First-principles data

According to r2SCAN meta-GGA, a calcium-on-barium substitution (8-fold site) in monoclinic barium orthotitanate (Ba₂TiO₄) [P2₁/c, #14] (1 of 8 replaced) has a substitutional energy of 0.13 eV.
At the MACE-MPA-0 (machine-learned potential) level, an arsenic-on-silicon substitution (site 3 of 3) in monoclinic Ge₅Si₃C₆ [Cm, #8] (1 of 9 replaced) shows a substitutional energy of 0.38 eV.
According to MACE-MPA-0 (machine-learned potential), an indium-on-silicon substitution in trigonal Fe₃Al₂Si [P3̄m1, #164] (1 of 9 replaced) has a substitutional energy of 2.77 eV.
At the SevenNet-l3i5 (machine-learned potential) level, a titanium-on-niobium substitution (site 1 of 2) in monoclinic NbRh [P2/m, #10] (1 of 12 replaced) shows a substitutional energy of -0.69 eV.
According to vdW-DF3-opt2, Al substituting for In in SrPt4In [F-43m] (1 in 4) (remark: doubtful: it includes the strain energy of another functional's geometry) has a substitutional energy of 0.23 eV.
According to DFT-LDA, a bismuth-on-tellurium substitution (site 1 of 2) in monoclinic SrCa₅Te₆ [C2/m, #12] (1 of 18 replaced) (remark: doubtful: it includes the strain energy of another functional's geometry) has a substitutional energy of 2.56 eV.
At the r2SCAN+D3(BJ) level, a titanium-on-copper substitution in chalcopyrite copper aluminum diselenide (1 of 10 replaced) (remark: doubtful: it includes the strain energy of another functional's geometry) shows a substitutional energy of 0.89 eV.
According to TM, a zirconium-on-calcium substitution in tetragonal Ca₂Pd₃AuAl₄ [P4̄m2, #115] (1 of 8 replaced) (remark: doubtful: it includes the strain energy of another functional's geometry) has a substitutional energy of 0.33 eV.
At the r2SCAN meta-GGA level, As substituting for S (next to 1 Hf and 2 Ta) in HfTa2Pt2S10 [P-1] (1 in 20) (remark: doubtful: it includes the strain energy of another functional's geometry) shows a substitutional energy of 1.68 eV.
According to GGA-PBEsol, an iron-on-titanium substitution in rhombohedral Zr₃TiN [R3̄m, #166] (1 of 7 replaced) has a substitutional energy of 0.56 eV.
According to LAK, Al substituting for Si (site 4 of 9) in Sn2GeSi9 [Pmm2] (1 in 36) (remark: doubtful: it includes the strain energy of another functional's geometry) has a substitutional energy of 0.64 eV.
According to HSE06 hybrid DFT, Sc substituting for Sn in chalcopyrite ZnSnAs2 [I-42d] (1 in 10) (remark: doubtful) has a substitutional energy of -0.64 eV.
At the GGA-PBEsol level, a scandium-on-yttrium substitution in orthorhombic SrYCuS₃ [Cmcm, #63] (1 of 6 replaced) shows a substitutional energy of 0.48 eV.
According to GGA-PBEsol, a ruthenium-on-palladium substitution in kotulskite (palladium monotelluride) [P6₃/mmc, #194] (1 of 16 replaced) has a substitutional energy of 0.88 eV.
At the HSE06 hybrid DFT level, a potassium-on-strontium substitution in monoclinic SrBiAs [C2/c, #15] (1 of 10 replaced) shows a substitutional energy of 1.63 eV.
According to MACE-MPA-0 (machine-learned potential), a chlorine-on-selenium substitution (site 2 of 2) in a sheet of Mo₄S₅Se₂Te (1 of 8 replaced) has a substitutional energy of 0.13 eV.